{"compound": "NdCrOSe2", "space_group": "#12", "system": "T = 600 K", "method": "r²SCAN", "κ_lat [W/(m K)]": 3.2, "isotopically pure lattice thermal conductivity [W/(m K)]": 3.2, "lattice thermal conductivity at a grain size of 100 nm [W/(m K)]": 2.6, "lattice thermal diffusivity [mm²/s]": 1.5, "CV per unit volume [MJ/(m³ K)]": 2.17, "heat-capacity-weighted anharmonic phonon linewidth as a percentage of frequency": 2.0}
{"compound": "SrCa2(TeO3)3", "space_group": "#4", "method": "r²SCAN", "Kurtz–Perry effective second-harmonic generation coefficient dKP [pm/V]": 1.16, "max. d_SHG (all polarizations parallel) [pm/V]": 1.96, "Miller coefficient [pm/V]": 0.106}